{"compound": "orthorhombic BaCuGa₂", "space_group": "Cmcm", "system": "(001) face, 10.6 Å thick layer", "method": "PET-MAD-S 1.6 (machine-learned potential)", "γ_surf [J m⁻²]": 0.86}
{"compound": "In6Al7", "space_group": "R-3m", "system": "(10-11) surface, 14.3 Å film", "method": "mBEEF", "remark": "doubtful: it includes the strain energy of another functional's geometry", "γ_surf [J m⁻²]": 0.60}